[HSE06+D3] Hf2S3Se in Pm, sheet, 3 layers: cleavage energy = 0.25 J/m2
[SevenNet-l3i5 (machine-learned potential)] Ba4GeP in Fddd, Si-for-Ge substitution (SiGe), on 1 of 4 sublattice sites: substitution energy = 0.50 eV
[r2SCAN+D3(BJ)] (010)-oriented Hf2N2Se surface in Immm, 12.3 Å thin film: electron affinity = 2.92 eV
[GGA-PBEsol] Bi2Se2Te, S-for-Se substitution (SSe) (3-fold site) in a sheet, 7.14% S-doped (remark: doubtful): ionization energy = 5.45 eV
[GGA-PBEsol] In3Al3P5Sb in P3m1, Pb-for-Al substitution (PbAl) (site 2 of 3), on 1 of 12 sublattice sites: density of states within about 0.4 eV of the Fermi level = 0.102 states/eV per atom
[LDA (VWN)] niobium tetratelluride in C2/c: theoretical gap between filled and empty levels = 0.000 eV
[r2SCAN+SOC] (10-10)-oriented LaPdSn surface in P-62m, 19.7 Å thin film: surface energy = 1.12 J/m2
[HSE12s] Zr4NiGa in P4/mcc: density of states within about 0.4 eV of the Fermi level = 0.933 states/eV per atom
[GGA-PBEsol] GaSF, Ge-for-Ga substitution (GeGa) in a sheet, on 1 of 12 sublattice sites: electron affinity = 5.84 eV
[sX-LDA] (010)-oriented InAlPAs surface in Cm, 8.2 Å thin film: electron affinity = 4.13 eV
[MACE-MPA-0 (machine-learned potential)] ScHf2Rh4Zn in R-3m: energy of formation = -0.91 eV/atom
[DD-RSH-CAM] beta-iron disilicide: theoretical widest gap near the Fermi level = 1.424 eV, theoretical gap between filled and empty levels = 1.424 eV; vs observed: band gap = 0.83 eV (β, single crystal, indirect, p-type, extrapolated to 0 K, exciton binding energy of 12.6 meV assumed, optical absorption)
[HSEsol] (110)-oriented Zr4NbPd3 surface in P4/mmm, 4.8 Å thin film: work function = 3.91 eV
[PBEsol+SOC] cadmium telluride, Nb-for-Cd substitution (NbCd), 25% Nb-doped (remark: doubtful: the moment doesn't fit the electron count, so bands are partly filled on this k-mesh): net spin moment of the cell = 2.777 μB, largest spin moment on one atom = 1.593 μB
[HSE] Pd6Zn2B, (111) film, about 9 Å thick (on the ordered crystal's own axes), with Pt for the outermost Pd: theoretical band gap = 0.00 eV
[TM] PbCdS2 in P1, neutral missing Pb atom (VPb) (site 3 of 3), 24-atom host supercell, chemical potentials taken from the elemental phases (remark: doubtful: it includes the strain energy of another functional's geometry): defect formation energy = 2.45 eV
[HSE] Ga14Se7Bi2Te12 in P1, middle pair: theoretical widest gap near the Fermi level = 1.452 eV, theoretical gap between filled and empty levels = 0.000 eV
[WC] InAlS2 in P-1 (remark: doubtful: the gap is so narrow that the bands may be inverted): hole mass (harmonic mean over directions) = 0.470 m_e
[HSE12] Mg5CdS6 in C2/m: theoretical band gap = 3.42 eV
[HSE] Pt2Ni3Al5 in P4/mmm, (101) surface, 8.7 Å film: theoretical band gap = 0.00 eV
[r2SCAN+rVV10] molybdenum(VI) dichloride dioxide in Cc: lattice constant a = 14.29 Å, lattice constant b = 3.927 Å, lattice constant c = 7.702 Å, density = 3.170 g/cm³, mean distance to the nearest neighbour = 1.949 Å, β of the conventional cell = 105.5 °; vs observed: MoO2Cl2 (phase not stated): density = 3.31 g/cm³ (290 K)
[r2SCAN+D3(BJ)] Sr3IrN3 in P6_3/m, O-for-N substitution (ON), on 1 of 12 sublattice sites: density of states within about 0.4 eV of the Fermi level = 0.534 states/eV per atom
[GGA-PBEsol] Rb2NbF6 in P-3m1, O-for-F substitution (OF), on 1 of 18 sublattice sites (remark: doubtful: it relaxed to a cell whose proportions differ from the given one's by over 8%): density of states within about 0.4 eV of the Fermi level = 0.711 states/eV per atom
[HSEsol+SOC] (11-20)-oriented TaW2MoN4 surface in P-6m2, 7.1 Å thin film (remark: doubtful: it includes the strain energy of another functional's geometry): surface energy = 3.03 J/m2